Simulation summary

InKMg2S4 (I-42m, no. 121); PBEsol (remark: without LO-TO splitting); highest phonon wavenumber at q = 0 (without LO–TO splitting): 334 cm^-1
Ge2Pt3Sn (P6/mmm, no. 191); HSE06; calculated energy gap: 0.0 eV
zinc-blende ZnSe (F-43m), +1.8% shear strain between [110] and [001]; Stillinger-Weber (force field); strain energy: 0.697 meV atom⁻¹; stress in shear: 0.545 GPa
AsSiTe2Zr2 (P-4m2, no. 115), +0.75% biaxial strain parallel to (001); r2SCAN+D3(BJ); DOS near E_F (about ±0.2 eV): 0.226 states/eV per atom; strain energy: 1.436 meV atom⁻¹; average of the two in-plane principal stresses (tension taken as positive): 1.326 GPa
B4HfZr (Immm, no. 71), lattice fixed to that of HfTaB4; r2SCAN; electron-phonon coupling strength λ: 0.117; electronic mean free path at room temperature: 57.80 nm
Ag3AuTeSe (Cm); r2SCAN+D3(BJ); average electron effective mass: 0.19 m0
TaCuAl4 (P4/mmm); MACE-MPA-0 (machine-learned potential); B_0: 113 GPa
Er3InO (Pm-3m), on the lattice of Sc3InO; PBEsol; magnetization M: 1.5 μB per atom
CaGaAlS4 (P4/nbm); CAM-B3LYP; B_0: 41 GPa
FrKBr2 (R-3m), on the lattice of FrKCl2; r2SCAN+D3(BJ); minimum optical phonon frequency ω_min at the Γ point (imaginary modes negative): 67.90 cm^-1; average ε_∞: 2.768; long-wavelength refractive index n_∞ averaged over polarisation directions: 1.664; optical anisotropy Δn (n_e − n_o): 0.017
BaO6PdSrZr (F-43m, no. 216); mBEEF; formation enthalpy: -2.7 eV atom⁻¹
magnesia, +2.25% strain applied along the [111] axis; WC; strain energy: 4.835 meV atom⁻¹; uniaxial stress (+ tensile, − compressive): 7.396 GPa
Cd4S2Se3Zn (Imm2, no. 44); PBEsol; average electron effective mass: 0.08 m0
H6LiNa2Rh (P-3m1, no. 164), +0.8% biaxial strain parallel to (0001); AM05; V/N: 12 Å^3/atom
Al2As3In3P2 (Cm, no. 8); PET-OMAD-S (machine-learned potential); B_0: 64 GPa
platinum digermanide (Pnnm, no. 58), uniaxial strain ∥ [001]: +3.6%, transverse dimensions constant; PBEsol; DOS near E_F (about ±0.2 eV): 0.405 states/eV per atom; strain energy: 9.026 meV atom⁻¹; uniaxial stress (+ tensile, − compressive): 4.011 GPa